Crystal	Symmetry	Case	Functional	Remark	Result
ZnInGaO4	R3m	Mg on Zn's site, ordered model, neutral, 1e20 defects/cm³	PBEsol (partly with r2SCAN force constants) + T-matrix and Boltzmann transport	the same calculation in r2SCAN missed its lab check; the real, disordered material conducts heat much less well	mean phonon-defect scattering rate (0.5 THz) 0.0026 ns⁻¹; mean phonon-defect scattering rate (1 THz) 0.044 ns⁻¹; mean phonon-defect scattering rate (1.5 THz) 0.24 ns⁻¹; mean phonon-defect scattering rate (2 THz) 0.89 ns⁻¹; mean phonon-defect scattering rate (3 THz) 13 ns⁻¹; mean phonon-defect scattering rate (4 THz) 24 ns⁻¹
Nb	Im-3m	tin substitutional	r2SCAN + defect scattering theory	-	residual resistivity in the dilute limit 5.61 μΩ cm per at.%